Simulation summary

Within PET-OMat-S (machine-learned potential), RhCo₄ (No. 87) (remark: without LO-TO splitting) is found to have an ω_max(Γ) of 226 1/cm.
Within PBEsol, NdNiAl₂ (No. 63) (-1% uniaxial deformation along [001]) is found to have a cell parameter a of 4.067 angstrom, a length of lattice vector b of 10.47 angstrom, a c-axis lattice parameter of 6.842 angstrom, a ρ_calc of 5.858 g/cm^3, an average nearest-neighbour interatomic distance of 2.512 angstrom and a minimum distance from Al to its nearest neighbors of 2.422 angstrom.
In2Al6AsPSb6 (Cm) (-3% biaxial strain in the (001) plane) was studied in r2SCAN, where its strain energy equals 20.83 meV atom⁻¹ and its average in-plane normal stress (+ tensile, − compressive) equals -4.015 GPa.
Within r²SCAN+D3(BJ), β-V2O5 (P21/m) (+2% biaxial strain in the (001) plane, other dimensions held) is found to have an average nearest-neighbour interatomic distance of 1.708 angstrom, a minimum distance from V to its nearest neighbors of 1.576 angstrom and a longest V bond length in the first coordination shell of 1.886 angstrom.
Within MACE-MPA-0 (machine-learned potential), TaWIr6 (P-6m2) (remark: without LO-TO splitting) is found to have an ω_max(Γ) of 179 1/cm.
Within PET-OMat-S (machine-learned potential), HfFePb (No. 62) (remark: without LO-TO splitting) is found to have an ω_max(Γ) of 232 1/cm.
Ti₃VC₂P₂ (No. 164) (uniaxial ε_[0001] = +3.6%, ε_⊥ = 0) was studied in MACE-MPA-0 (machine-learned potential), where its strain energy equals 15.62 meV atom⁻¹ and its uniaxial stress σ (positive in tension) equals 11.11 GPa.
Within WC, Sr2SiPtO6 (I4/m) is found to have a cell volume per atom of 11.2 Å^3/atom.
D019 Fe3Ga (P63/mmc) (-1% uniaxial strain along [0001]) was studied in TASK, where its magnetic moment per atom equals 1.89 Bohr magnetons per atom.
Within r2SCAN, La₆GeTe₃S₂ (No. 12) (-1.2% uniaxial deformation along [010]) is found to have a cell parameter a of 7.592 angstrom, a length of lattice vector b of 12.95 angstrom, a c-axis lattice parameter of 7.873 angstrom, a ρ_calc of 6.116 g/cm^3, an average nearest-neighbour interatomic distance of 3.057 angstrom and a minimum distance from La to its nearest neighbors of 2.981 angstrom.
Within MACE-MPA-0 (machine-learned potential), NbWCo4 (F-43m) is found to have a cell volume per atom of 12.4 Å^3/atom.
Within HSE06, YLuZr₆Cu₄ (No. 107) is found to have a mean density of states in a window of roughly ±0.4 eV centred on E_F of 0.679 states/eV per atom.
Within GAM, La₂Co₂NiPt (No. 51) (ordered Pmma structure with 100% unlike-atom pairs) is found to have a mean density of states in a window of roughly ±0.4 eV centred on E_F of 0.999 states/eV per atom, a spin polarization near E_F of -46.81 % and a maximum local spin moment of 1.566 Bohr magnetons.
Rh₄Zn₃Bi (No. 139) was studied in optB86b-vdW, where its mean density of states in a window of roughly ±0.2 eV centred on E_F equals 0.257 states/eV per atom.
Within r2SCAN, TaAlSi (P3112) is found to have an E_form of -0.35 eV atom⁻¹.
Within PBEsol+U, Ta₂MoO₈ (No. 35) is found to have a calculated E_g of 0.99 eV.
Within PET-OMat-S+D3(BJ) (machine-learned potential), C₂H₂N₂O (No. 62) (remark: doubtful: it relaxed to a cell whose proportions differ from the given one's by over 8%) is found to have a cell volume per atom of 11.3 Å^3/atom.
AgCuAl2S4 (I-42m) was studied in r2SCAN, where its CBM effective mass equals 0.25 m0.
When CaSO4 (Cmcm) is measured, the formation enthalpy is -1432.7 kJ/mol, or -2.4748 eV/atom (298 K). CaSO4 (I41/a) was studied in PBEsol, where its E_form equals -2.28 eV atom⁻¹.
C₄Cl₃CoO₄Ge (No. 146) was studied in HSE06+D3(BJ), where its C33 equals 19.92 GPa, its C44 equals 4.17 GPa and its Hill-averaged Poisson ratio equals 0.310.
Within mBJ, ScAgCr₂O₈ (No. 119) (at p = 8 GPa) is found to have a calculated E_g of 0.72 eV.
Within r2SCAN, Ag₂ZnAlTe₄ (No. 39) is found to have a mean density of states in a window of roughly ±0.4 eV centred on E_F of 0.426 states/eV per atom and a ΔE relative to the I4̄ configuration of 10.46 meV atom⁻¹.
Within MACE-MPA-0 (machine-learned potential), Ag₂CuAl₄ (No. 160) (-3% biaxial strain parallel to (0001), zero out-of-plane strain) is found to have a strain energy of 19.28 meV atom⁻¹ and an average in-plane normal stress (+ tensile, − compressive) of -7.301 GPa.
Cs₂UI₆ (No. 164) was studied in r2SCAN (remark: doubtful), where its mean density of states in a window of roughly ±0.2 eV centred on E_F equals 0.485 states/eV per atom and its spin polarization near E_F equals 100 %.
Ag2Zn5Al (Pbam) (+1% biaxial strain in the (010) plane) was studied in SevenNet-l3i5 (machine-learned potential), where its strain energy equals 0.378 meV atom⁻¹ and its average in-plane normal stress (+ tensile, − compressive) equals 0.415 GPa.
Ge₇Se₆Te (No. 12) was studied in PBEsol, where its E_form equals -0.21 eV atom⁻¹.
Within PET-OMat-S (machine-learned potential), Hf₃NbC₂Si₂ (No. 156) is found to have a C44 of 131.6 GPa, a Hill-averaged Poisson ratio of 0.252, a longitudinal wave velocity of the polycrystalline aggregate of 5.620 km s⁻¹, a polycrystalline shear wave velocity of 3.237 km s⁻¹ and a Debye temperature (elastic) of 432.0 K.
Within r²SCAN+D3(BJ), C₅H₁₃Cl₃N₂Zn (No. 4) (at p = 6 GPa) is found to have a calculated E_g of 6.07 eV.
Within HSE06, Mg₂CdZnS₄ (No. 156) ((0001) biaxial strain, ε = +2.4%) is found to have a CBM effective mass of 0.24 m0.
As measured, W5Si3 (I4/mcm) at ambient pressure has a band gap of 0 eV (a metal, no gap). Within HSE06, W₅Si₃ (No. 140) (at p = 3 GPa) is found to have a calculated E_g of 0.00 eV.
CaAs (No. 225) was studied in r2SCAN, where its calculated E_g equals 0.00 eV.
Within HSE06, Li₂NiBr₅ (No. 8) ((010) biaxial strain, ε = -0.8%) is found to have a calculated E_g of 1.01 eV.